{"compound": "ordered WS₁.₅Se₀.₅", "system": "2D sheet, uniaxially strained in-plane by +1%, normal to a shortest lattice vector, remaining dimensions unchanged", "method": "HSE", "remark": "doubtful", "conduction band minimum below the vacuum level [eV]": 3.36}
{"compound": "CoSi", "space_group": "P4/mmm", "measured": "CoSi (P213): formation enthalpy -95.9 kJ/mol, or -0.497 eV/atom (298 K)", "method": "GGA-PBEsol", "ΔH_f [eV per atom]": -0.51}
{"compound": "BiSbSeTe₂", "system": "2D sheet", "method": "GGA-PBE", "remark": "doubtful", "IP [eV]": 5.07}
{"compound": "ordered WS₀.₂₅Se₁.₇₅", "space_group": "P3m1", "system": "ε_biax = +1% in the (0001) plane", "method": "PBE+D3(BJ)", "energy difference ΔE with respect to the unstrained lattice [meV per atom]": 2.513, "mean in-plane stress σ_∥ (positive = tensile) [GPa]": 2.263}